Calculated properties

rev-vdW-DF2 predicts that the bond scission of adsorbed CH$_{3}$C(C)CHC(CH)CH$_{3}$ that gives CH$_{3}$C(C)CHC(C)CH$_{3}$* and H* on ruthenium (0001) (remark: this method missed its lab check) has a reaction barrier measured from the adsorbed reactant of 0.16 eV.
HSE06 ΔSCF on r2SCAN+rVV10 geometries gives an N atom (in C6H18HfN3; bonded to 2 C and Hf; one of 2 alike) of the adsorbed product of the step Hf(NMe2)4 → Hf(NMe2)3* + NMe2* on clean InP(110) surface (coverage 0.68 per nm²) (remark: not checked against measurements; the product may have lower forms) a N 1s XPS chemical shift vs. N bonded to 2 C and one Hf in gaseous tetrakis(dimethylamido)hafnium of 0.21 eV.
ωB97X-D3(BJ) predicts that the product complex of the gas-phase ligand exchange Pt(acac)2 + Al(CH3)3 → Pt(acac)(CH3) + Al(acac)(CH3)2 (singlet; acac: acetylacetonate) has a separation of the aluminum and oxygen atoms between which the reaction forms a bond of 1.82 angstrom and a Mayer bond order (MBO) of the Al–O bond created during the reaction of 1.52.
HISS gives a stack of pseudomorphic Si0.5Ge0.5 on Si(001) (interface 1) (remark: the same calculation in HSE06 missed its lab check) a valence band offset (VBM of Si0.5Ge0.5 less that of Si) of 0.55 eV.
ωB97M-V//r2SCAN+rVV10 gives the reaction triazole → C2H2N3* + H* (by N-H scission, opening one of the surface's Si-O bonds; triazole = 1,2,4-triazole) on amorphous SiO$_{2}$ surface with an OH density of 4.1 nm⁻² (1.45 nm² cell) (remark: r2SCAN+rVV10 missed its lab check on barriers; one patch of a glass that a learned potential made; the slab has a lower form) an activation energy from the adsorbed state of 1.56 eV and a transition-state level, with the zero of energy at the separated reactants of 0.31 eV.
one-shot HSE06 on r2SCAN+rVV10 orbitals and geometries gives a slab model of the tetragonal ZrO$_{2}$ (110) surface (P42/nmc, free-standing, 8 cation layers) (indexed on a 3.6 × 3.6 × 5.2 Å cell, in-plane lattice relaxed, with areas as cut, bare) (remark: this method missed its lab check; the k-mesh can miss a band edge) an ionisation energy from the bulk band edge (mean of both faces) of 8.90 eV.
r2SCAN+rVV10 predicts that the CoSi$_{2}$/AlN/CoSi$_{2}$ stack in short circuit ((0001)-oriented wurtzite film, Si-terminated (111) electrodes) (8 cation planes thick, fluorite-type CoSi2 strained to fit the film, abrupt single-domain model, planes counted from the interface that the polarization points away from) (remark: not checked against measurements; an electrode reconstructed) has a cation ⟨q$_{Bader}$⟩ in cation layer 1 of 2.40 e, a cation ⟨q$_{Bader}$⟩ in cation layer 2 of 2.40 e, a cation ⟨q$_{Bader}$⟩ in cation layer 3 of 2.40 e, a cation ⟨q$_{Bader}$⟩ in cation layer 4 of 2.40 e, a cation ⟨q$_{Bader}$⟩ in cation layer 5 of 2.40 e and a cation ⟨q$_{Bader}$⟩ in cation layer 6 of 2.40 e.
transition-state theory with Eckart tunneling on ωB97M-V//ωB97X-D3(BJ) predicts that the gas-phase abstraction Ru(acac)2(CO)2 + H → Ru(CH3C(O)CHC(CH2)O)(acac)(CO)2 + H2 (acac: acetylacetonate) (remark: not checked against measurements) has a log10(k$_{∞}$/cm³ molecule⁻¹ s⁻¹) at 100 °C of -14.9, a log10(k$_{∞}$/cm³ molecule⁻¹ s⁻¹) at 200 °C of -14.1, a log10(k$_{∞}$/cm³ molecule⁻¹ s⁻¹) at 300 °C of -13.5 and a log10(k$_{∞}$/cm³ molecule⁻¹ s⁻¹) at 400 °C of -13.0.
r2SCAN+rVV10 gives HfCl4 adsorbed on a full inhibitor layer of butanethiol (bound by BuSH + OH* → C4H9S* + H2O; 4.1 per nm²) on amorphous MoO3 with 4.1 OH per nm² (a model of molybdenum's native oxide) (1.46 nm² cell) (remark: not checked against measurements; includes a rearrangement of the surface; one patch of a glass that a learned potential made) an adsorption energy of the intact molecule, negative when bound of -0.56 eV.
scalar-relativistic r2SCAN predicts that an isolated pair of neutral He atoms (lowest electronic state found, spin-unrestricted) has a net number of unpaired spins at a separation of 0.5 Å of 0.00, a net number of unpaired spins at a separation of 0.6 Å of 0.00, a net number of unpaired spins at a separation of 0.7 Å of 0.00, a net number of unpaired spins at a separation of 0.8 Å of 0.00, a net number of unpaired spins at a separation of 0.9 Å of 0.00 and a net number of unpaired spins at a separation of 1 Å of 0.00.
DD-PBE0 gives interstitial oxygen in amorphous gallium zinc oxide (Ga:Zn = 1:1) (at a site where it rests at charge 0 as a peroxide ion, with O bonded to Zn at 1.99 Å, Ga at 2.01 Å, and O bonded to Ga at 1.89 Å, Fermi level at the conduction band minimum, against ½O2) (remark: a learned potential made the glass; not checked against measurements, and a related check on crystals missed; a single hole may be bound too weakly; one site in one model; includes a lasting rearrangement of the glass) a formation energy at charge -1 of -0.57 eV.
r2SCAN+rVV10 predicts that wz-Zn$_{0.67}$Mg$_{0.33}$O with Sn and compensating vacancies on 4.17% and 4.17% of the cation lattice sites, respectively (stress-free, one quasi-random Zn28Mg16Sn2O48 cell) has an effective coordination number of oxygen of 3.9 and an average bond length of O of 1.974 angstrom.
r²SCAN predicts that a Zn atom (bonded to 5 O; to 4 O without the defect; 2.56 Å from the defect) at interstitial H (charge -1; as a hydroxyl; nearest metals Zn at 2.5 Å, Zn at 2.6 Å, Ga at 2.7 Å, In at 2.8 Å and Ga at 3.0 Å) in a-In–Ga–Zn–O with cation ratio In:Ga:Zn = 2:1:1 (remark: not checked against measurements; a learned potential made the glass; the structure isn't a minimum in HSE06; metals trap two of the electrons, and in HSE06 such forms are almost never as stable as charge +1; includes a lasting rearrangement of the glass; without the cell's charged background, about 0.2 eV higher per unit of positive charge; with the core hole its sign may differ) has an initial-state Zn 1s binding energy relative to the average for zinc in the defect-free film of 0.11 eV and an initial-state Zn 1s core-level binding energy shift relative to the same atom in the defect-free structure of 0.04 eV.
HSE06-D3//r2SCAN+rVV10 gives CoCp2 adsorbed on bare AlN(10-10) (coverage 1.08 per nm², reacted: split into CoC10H8 (on Al and N) and 2 × H (on N), 3 Co-C and 2 C-H bonds opened) (remark: not checked against measurements; other products may be lower) a reactive chemisorption energy, gas-phase reference (negative = exothermic) of -3.90 eV.
one-shot HSE06 on r2SCAN+rVV10 orbitals and geometries gives an M-phase (P21/c) Hf$_{0.5}$Zr$_{0.5}$O$_{2}$ ($\bar{1}$11) film with 5 layers of metal ions and vacuum on both sides (Hf and Zr in alternate planes, with 4 × (O replaced by NH) on each face per 44 Å² cell) (remark: not checked against measurements; sensitive to the arrangement of H; the k-mesh can miss a band edge) an ionisation energy on the higher-vacuum-level side of 5.48 eV, an E$_{vac}$ − E$_{VBM}$ at the surface with the lower E$_{vac}$ of 5.06 eV, an EA (higher-vacuum-level surface) of 1.15 eV, an electron affinity χ at the face with the lower vacuum level of 0.73 eV and a calculated E$_{gap}$ (counting any surface states) of 4.33 eV.
r²SCAN predicts that an O vacancy holding one H in amorphous In-Ga oxide (In:Ga = 3:1) (mean over sites) (remark: a learned potential made the glass; not checked against measurements; the RPA puts such levels lower in energy; leaves out sites that trap nothing, so probably too deep for the whole film; some of its traps are shallow in r2SCAN, and may ionise in a larger cell) has a (+/-) CTL below the CBM of -1.13 eV and a (+1/-1) charge transition level below the conduction band minimum, after any downhill hop in each charge state of -1.34 eV.
RPBE//rev-vdW-DF2 predicts that the surface reaction SiH(CH$_{3}$)$_{3}$_ads → SiH(CH$_{3}$)$_{2}$_ads + CH$_{3}$_ads over Co(0001) (remark: it probably has a faster way to split) has a saddle-point energy with respect to the gaseous reactant of 2.32 eV.
ωB97M-V//ωB97X-D3(BJ) predicts that the gas-phase dissociation SnH2(PMe3) → SnH(PMe3) + H (remark: not checked against measurements) has a BDE(0 K) of 2.72 eV.
LAK on r2SCAN geometries predicts that an In atom (bonded to 4 O and 1 H; to 5 O without the defect; 2.04 Å from the defect) at an O vacancy holding one H (charge +1; as H on metal; the missing O was bonded to 1 In and 3 Zn; nearest metals Zn at 1.9 Å, Zn at 2.0 Å, In at 2.0 Å, Zn at 2.8 Å and Zn at 3.3 Å) in amorphous-phase InGaZnO$_{4}$ (remark: such values missed their lab check, which had only other elements; a learned potential made the glass; includes a lasting rearrangement of the glass) has a ¹¹⁵In C_Q of 214 MHz.
r2SCAN+rVV10 gives the band of the Ge-Si stretch of SiH2 bonded to C and Ge (one mode per cell) at the reacting site after the step SiH3CH3(g) → SiH2CH3* + H* (at neighbouring atoms of two dimers in one row (bare Si and bare Ge)) on clean Si(001)-(2×1) surface (2.4 nm² cell) (remark: the product may have lower forms) a mean length of the bonds involved in the stretch of 2.375 angstrom and a Cartesian harmonic force constant k coupling the two atoms along their bond of 8.4 eV/Å².
RPBE//rev-vdW-DF2 gives WF on W(110) (remark: the same calculation in rev-vdW-DF2 missed its lab check) a formation energy relative to W(s), HF(g) and H$_{2}$(g) of -0.51 eV.
transition-state theory on optB88-vdW//r2SCAN+rVV10 predicts that (cyclopentadienyl)tris(dimethylamido)hafnium adsorbed on a full inhibitor layer of methanesulfonic acid (bound by MeSO3H + OH* → CH3SO3* + H2O; 4.2 per nm²), less one molecule per cell, on amorphous HfO2 with 6.7 OH per nm² (1.19 nm² cell, gas at 10 Pa) (remark: not checked against measurements; one patch of a glass that a learned potential made; the reference layer relaxed to a lower form; with estimated vibrations) has a log10(θ) at adsorption-desorption equilibrium for the intact molecule, 250 °C, reactions ignored of -5.3.
RPBE//r2SCAN+rVV10 predicts that the removal of one surface atom as AlF(g) on Al(111) slab, initially bare, with F surface coverage of 10.9 atoms per square nanometre (0.83 nm² cell) (remark: not checked against measurements; a rebuilt layer, which a real surface needn't reach; an upper bound) has an energy required for removal at the least strongly held site found, any ligands being taken from the surface of 1.36 eV.
RPBE on rescaled PBEsol geometries gives the step along [001] on the (110) surface of RuAl (Pm-3m) (unreconstructed, one layer high, from the vicinal (210) surface with terraces 6.3 Å wide, second lowest-energy edge termination in PBEsol at midway chemical potentials, whose least coordinated atom is Ru with 8 neighbours, with 0.5 fewer Al atoms per period than the crystal and its terraces would have) (remark: the same calculation in r2SCAN+rVV10 missed its lab check; the unreconstructed terrace may be unstable against steps) a step formation energy per period at chemical potentials midway between the elemental limits of 1149 meV, a step formation energy β per unit length (chemical potentials halfway between the elemental limits) of 380.3 meV/Å, an E$_{step}$ per period (Ru-rich, μ_Ru = μ of pure Ru) of 834 meV and an E$_{step}$ per period (Al-rich, μ_Al = μ of pure Al) of 1463 meV.